{"formula": "magnesium palladium telluride (MgPd₅Te)", "sg": "P4/mmm", "xc": "r²SCAN+SOC", "density of states within about 0.4 eV of the Fermi energy [states/eV per atom]": 0.290}
{"formula": "Ir-Rh-Al compound IrRhAl₄", "sg": "C2/m", "case": "(010) surface, 3.6 Å thick film", "xc": "optB88-vdW", "remark": "doubtful: it includes the strain energy of another functional's geometry", "surface energy γ [J m⁻²]": 1.72}
{"formula": "CaHfSiO5", "sg": "C2/c", "case": "B substituting for Si, 1 in 4", "xc": "DD-PBE0", "calculated widest band gap in the vicinity of the Fermi level [eV]": 4.489, "calculated energy gap between occupied and unoccupied states [eV]": 3.489, "total spin magnetic moment of the cell [μ_B]": 1, "maximum spin magnetic moment on a single atom [μ_B]": 0.831}
{"formula": "Li₃Na₃Ni₂O₆Zn", "sg": "P31m", "xc": "LDA", "remark": "doubtful: it includes the strain energy of another functional's geometry", "alloy formation enthalpy from the P3m1 parent compounds NaLiZnO₂ and NaLiNiO₂ [meV per atom]": 24.86}